## phosphorus diffusion via the O–Si⁴⁺–O path around site 23 (∠Si–O–Si = 140° and 130°) in Si(110)/SiO<sub>2</sub> interface model C
HSE06 (VASP, on relaxed structures, arrangements: 3) results
formation energy relative to the atom in crystalline Si: 3.38 eV
energy change in the hop: -0.239 eV